{"formula": "free-standing (110) slab of tetragonal (P42/nmc) ZrO₂ with 6 cation layers", "case": "3.6 × 3.6 × 5.2 Å cell setting, surface peroxide formed by adding 2 O per face per 26 Å² cell", "xc": "HSE06 on r2SCAN+rVV10 geometries", "remark": "not checked against measurements; the bare film is only metastable; it may have no barrier to the lower form; only metastable", "energy change from the bare film (per O added as a peroxide, taking up O2, negative if favorable) [eV]": 0.164, "change in ionisation energy from the bare film (from the bulk band edge, mean of both faces) [eV]": 0.35}
{"formula": "bare MgO(100)", "case": "ordered monolayer of the thiol C6H6S (R-SH → RS* + H*, R = phenyl, H* on a surface anion)", "xc": "r2SCAN+rVV10 on rev-vdW-DF2 geometries", "remark": "this kind of calculation missed its lab check; at one density or more, protons moved, so the layer isn't quite the equation's product", "packing density with the lowest energy per molecule (out of 3.25, 3.79 and 4.55) [molecules/nm²]": 3.25}
{"formula": "tetragonal Al1 N2 Ti1", "sg": "I4₁/amd, no. 141", "case": "one S atom captured by the Ti monovacancy", "xc": "r2SCAN meta-GGA", "remark": "not checked against measurements; the small cell strains the interstitial, raising its energy; the lone vacancy reconstructs, with one Al atom moved from its own site to a site of Ti", "log10 of the vacancies per host atom needed to trap half of the S (100 °C)": -18.7, "log10 of the vacancies per host atom needed to trap half of the S (400 °C)": -10.3, "log10 of the vacancies per host atom needed to trap half of the S (800 °C)": -6.4}
{"formula": "cation-codoped polar orthorhombic ZrO₂ containing La (6.25% of cation sites) and Ta (6.25% of cation sites)", "case": "on a (001) polar-phase template at +2% epitaxial strain, in its own energetically favored orientation, one Zr₂₈La₂Ta₂O₆₄ quasirandom configuration", "xc": "GGA-PBEsol", "remark": "not checked against measurements", "energy relative to the polar Pca21 film [meV per formula unit]": -9.2}
{"formula": "InN (space group P63mc) with 2.78% Se occupancy of the N sites (8.9×10²⁰ Se atoms per cm³)", "case": "periodically repeated neutral dopants, lattice constants fixed at the undoped r2SCAN values, no SOC", "xc": "TASK on r2SCAN geometries", "remark": "the same calculation in HSE06 missed its lab check", "optical effective mass along c (undoped host with as many electrons in rigid bands) [m_e]": 0.367, "optical effective mass perpendicular to c (undoped host with as many electrons in rigid bands) [m_e]": 0.403}
{"formula": "(101) face of alpha-cristobalite SiO₂ carrying 4.9 hydroxyls per square nanometre as single silanols", "case": "N atom (in C10H31N5Ta; bonded to 2 C and Ta; one of 4 alike) of reacted Ta(NMe2)5 (turned into C10H31N5Ta (with H from the slab, on O)), coverage 0.61 × 10¹⁴ cm⁻²", "xc": "HSE06 ΔSCF on r2SCAN+rVV10 geometries", "remark": "not checked against measurements; other products may be lower", "core-level N 1s binding-energy shift (relative to N bonded to 2 C and Ta in gaseous Ta(NMe2)5, a mean over 5 such atoms) [eV]": 0.33}
{"formula": "Si–Si bond scission by aqueous OH⁻ in SiF₃-Si(SiH₃)(GeH₃)₂ (SiGe cluster model)", "case": "3 additional explicit water molecules, 1 M etchant, associative mechanism", "xc": "PBE0-D3(BJ)/SMD//B3LYP-D4", "remark": "this method missed its lab check; the change with temperature is unreliable", "log10 of the Eyring rate per bond in s⁻¹ (80 °C, 1 mol/L of etchant)": 5.4}
{"formula": "step in which adsorbed Al(CH₃)₂ and adsorbed NiCl₂ react to give adsorbed Al(CH₃)₂Cl and adsorbed NiCl on Al-terminated NiAl(100)", "xc": "RPBE//rev-vdW-DF2", "remark": "close to its periodic image, so may depend on the cell's size; further bonds break past the saddle", "activation barrier from the separately adsorbed reactants [eV]": 0.55}
{"formula": "trigonal Al3 Ni2", "sg": "P-3m1, no. 164", "case": "one B atom captured by the Al monovacancy, minimum-energy site among the crystallographically distinct Al positions", "xc": "r2SCAN+rVV10 on rescaled r2SCAN geometries", "remark": "not checked against measurements; the lowest interstitial has a host atom off its site, which may take a high barrier to reach; in the undisturbed crystal it would dissolve less, bind to vacancies more strongly and perhaps move faster", "log10 of the vacancies per host atom needed to trap half of the B (100 °C)": -38.8, "log10 of the vacancies per host atom needed to trap half of the B (400 °C)": -21.5, "log10 of the vacancies per host atom needed to trap half of the B (800 °C)": -13.4}
{"formula": "surface step Zn(C₂H₅)(acac)* → Zn(C₂H₅)* + acac* on the Pt(111) surface", "case": "acac: acetylacetonate", "xc": "RPBE//rev-vdW-DF2", "remark": "this method puts whole depositions too far uphill; a bond is so stretched that an adsorbate may be little more than its pieces; a pose with a barely broken bond is lower", "reaction energy (each species adsorbed separately) [eV]": 0.06}
{"formula": "cubic FeAl (iron monoaluminide)", "sg": "Pm-3m, no. 221", "case": "pure shear stress on the (112) plane in the [-1-11] direction", "xc": "r2SCAN meta-GGA", "remark": "a lower, probably false magnetic state was set aside; run without spin, though a magnetic state lies lower at the highest stress; past the first instability in r2SCAN", "true shear stress (at 10.5% shear strain) [GPa]": 8.56, "true shear stress (at 14% shear strain) [GPa]": 10.9, "true shear stress (at 17.5% shear strain) [GPa]": 12.8, "true shear stress (at 21% shear strain) [GPa]": 14.5, "true shear stress (at 24.5% shear strain) [GPa]": 15.8, "true shear stress (at 25.6% shear strain) [GPa]": 15.9}
{"formula": "bare amorphous Al2O3", "case": "one impact of a neutral 25 eV Ar atom, incident along the normal, aimed at a point 0.1 Å from the highest atom, which is O, on a line that passes 0.10 Å from O at the top and 1.49 Å from Al 0.5 Å below the top, slab at 0 K, depths below the host's highest atom, negative above it", "xc": "r2SCAN molecular dynamics", "remark": "the total energy wasn't well conserved; one trajectory, not a mean; a learned potential made the glass", "kinetic energy of the projectile (at 1.2 fs) [eV]": 25.01, "kinetic energy of the projectile (at 7.1 fs) [eV]": 24.83, "kinetic energy of the projectile (at 13.1 fs) [eV]": 22.91, "kinetic energy of the projectile (at 19.8 fs) [eV]": 13.23, "kinetic energy of the projectile (at 21.4 fs) [eV]": 10.41, "kinetic energy of the projectile (at 31.9 fs) [eV]": 2.38}
{"formula": "MgSiO₃ in the amorphous state", "case": "reaction Si-O + H2 → Si-H + H-O of one molecule with one Si-O bond, at one 1.62 Å bond picked for a low product, with the attacked Si bonded to 4 O, and the leaving O to 1 Si and 2 Mg at angles of 91° and 170° to the bond, at the transition state", "xc": "r2SCAN+rVV10", "remark": "a learned potential made the glass; other bonds change too", "Bader charge of the attacked Si [e]": 3.16, "Bader charge of the leaving O [e]": -1.50, "Bader charge of the molecule's attacking H [e]": -0.58, "Bader charge of the transferred H [e]": 0.46}
{"formula": "Sc(i-C3H7)Cl₂(g) + e⁻ → ScCl₂⁻(g) + i-C3H7(g)", "xc": "ωB97M-V//ωB97X-D3(BJ)", "remark": "not checked against measurements", "thermochemical threshold energy at 0 K [eV]": 1.08}
{"formula": "4H-carborundum", "case": "interstitial Ta, 4H polytype, charge +2, spin 1/2, about Cs symmetry, nucleus: Si with 3 C at 1.76 to 1.92 Å and 1 Ta at 2.26 Å, 2.26 Å from the atom with the most spin", "xc": "DD-PBE0 on HSE06 geometries", "remark": "the isotropic part lacks core polarization", "isotropic ²⁹Si hyperfine coupling a [MHz]": 8.26, "axial ²⁹Si hyperfine coupling b (A∥ = a + 2b) [MHz]": 2.43}
{"formula": "diamond cubic elemental silicon", "sg": "Fd-3m, no. 227", "case": "pair made of a substitutional Zn atom and a substitutional S atom, ground-state structure at each charge state q", "xc": "HSE06 hybrid DFT", "change in formation energy at a hydrostatic volume change of -1.5% (charge 0) [meV]": 7, "change in formation energy at a hydrostatic volume change of +1.5% (charge 0) [meV]": -13, "change in formation energy at -2% biaxial strain in the (001) plane in the most favourable orientation (charge 0) [meV]": -8, "change in formation energy at +2% biaxial strain in the (001) plane in the most favourable orientation (charge 0) [meV]": -40, "change in formation energy at -1% strain under uniaxial stress along [110] in the most favourable orientation (charge 0) [meV]": 0, "change in formation energy at +1% strain under uniaxial stress along [110] in the most favourable orientation (charge 0) [meV]": -6}
{"formula": "the gas-phase ligand exchange Mo(CH2CHCH2)Cp(CO)2 + SiH3N(CH3)2 → Mo(N(CH3)2)Cp(CO)2 + SiH3CH2CHCH2", "xc": "PBE0-D3(BJ)//ωB97X-D3(BJ)", "remark": "not checked against measurements; a lower saddle may exist", "activation enthalpy at 298 K (from separated reactants, singlet path) [kJ/mol]": 188.0}
{"formula": "a-Ga-Zn-O (cation ratio Ga:Zn = 5:1)", "case": "O atom (neighbours Ga at 1.90 Å (which has 3 O), Ga at 1.92 Å (4 O), Ga at 1.95 Å (5 O); 6.61 Å from the defect) at an O vacancy (charge +1; the missing O was bonded to 4 Ga; nearest metals Ga at 1.8 Å, Ga at 2.0 Å, Ga at 2.2 Å, Ga at 2.4 Å and Ga at 3.0 Å)", "xc": "r2SCAN meta-GGA", "remark": "not checked against measurements; a learned potential made the glass; this form is never the stable one in HSE06", "isotropic ¹⁷O hyperfine coupling [MHz]": -94.0, "principal ¹⁷O hyperfine value (smallest in size) [MHz]": -82.0, "principal ¹⁷O hyperfine value (middle in size) [MHz]": -82.0, "principal ¹⁷O hyperfine value (largest in size) [MHz]": -119}
{"formula": "SiH₃CH₃(ads) → CH₃(ads) + SiH₃(ads) on Si-terminated WSi₂(112) (tetragonal phase) precovered with 6.4×10¹⁴ Br atoms/cm²", "case": "slab cell with a surface area of 1.24 nm²", "xc": "optB88-vdW//rev-vdW-DF2", "remark": "the same calculation in rev-vdW-DF2 missed its lab check on clean surfaces' barriers; the surface itself rearranges; the layer has a lower arrangement that the search missed; the layer rearranges into a higher form than its reference, and a lower one may exist; only an estimate, as no saddle converged", "activation barrier from the adsorbed reactant [eV]": 2.34}
{"formula": "non-crystalline In–Ga–Zn oxide with [In]:[Ga]:[Zn] = 3:1:1", "case": "O atom (bonded to 2 In and 1 Zn; 3.28 Å from the defect) at an O vacancy holding one H (charge +1; as H on metal; the missing O was bonded to 2 In and 2 Zn; nearest metals Zn at 1.9 Å, Zn at 1.9 Å, In at 2.1 Å, In at 2.5 Å and Zn at 3.7 Å)", "xc": "LAK on r2SCAN geometries", "remark": "such values missed their lab check; a learned potential made the glass", "quadrupole coupling C_Q of ¹⁷O [MHz]": 3.25}
{"formula": "the aqueous cleavage of the Si-O bond of Si(OSiH3)(OH)2-OH (a cluster model of SiO2) by OH⁻", "case": "3 further explicit waters, etchant at 1 mol/L, associative path", "xc": "ωB97M-V/SMD//B3LYP-D4", "remark": "this method missed its lab check", "Gibbs energy barrier at 25 °C (largest rise from the reactants or any minimum reached first) [kJ/mol]": 53.9, "log10 of the Eyring rate per bond in s⁻¹ (25 °C, 1 mol/L of etchant)": 3.3, "log10 of the second-order Eyring rate constant per bond in L mol⁻¹ s⁻¹ (25 °C, dilute limit)": 6.2}
{"formula": "N_O near the a-Al₂O₃/a-InGaZnO₄ interface", "case": "site in the amorphous InGaZnO₄ film, 6.6 Å off interface 2, bonds to 2 gallium, 1 indium and 1 zinc", "xc": "r2SCAN meta-GGA", "remark": "one site in one model; a metastable level in HSE06; the glass itself may hold the carrier; includes a wider rearrangement of the stack; the same calculation in HSE06 missed its lab check", "transition level above valence band of amorphous InGaZnO4 (0/-1) [eV]": 0.35}
{"formula": "reaction Al(hfac)* → Al* + hfac* on Al/Cu-terminated η2-CuAl(001) (axes b < c < a)", "case": "hfac: hexafluoroacetylacetonate", "xc": "harmonic transition-state theory on rev-vdW-DF2", "remark": "this method missed its lab check on barriers; the barrier may be too low, as DFT didn't follow the whole path", "log10 of the forward rate constant in s⁻¹ (200 °C)": -1.8, "log10 of the forward rate constant in s⁻¹ (300 °C)": 0.8, "log10 of the forward rate constant in s⁻¹ (400 °C)": 2.6, "log10 of the backward rate constant in s⁻¹ (300 °C, per site at unit coverages)": 4.1}
{"formula": "orthorhombic IrSi (iridium monosilicide)", "sg": "Pnma, no. 62", "case": "interstitial P, competing low-energy geometry, P_Si plus the kicked-out Si in an off-lattice position, P coordination: 6 Ir + 2 Si, d(P–nearest ideal Si site) = 0.06 Å", "xc": "r2SCAN meta-GGA", "remark": "not checked against measurements; the lowest interstitial has a host atom off its site, which may take a high barrier to reach", "relative energy (above r2SCAN's most stable site, which has P next to 6 Ir and 2 Si, host Si displaced off the lattice sites; without zero-point energy) [eV]": 0.13}